Computed values

Mg2NiNb2O8 (C2/c), (201) surface | r²SCAN | surface energy σ: 1.22 J m⁻²
MgIn2GeN4 (I-42m), (0 0 1) facet | r²SCAN (remark: may be polar) | surface energy σ: 2.35 J m⁻²
MgCr2V2Se8 (Imm2), (110) surface | r²SCAN | surface energy σ: 0.28 J m⁻²
Li3Au13 (Im-3m), (2 1 1) facet | r²SCAN | surface energy σ: 0.98 J m⁻²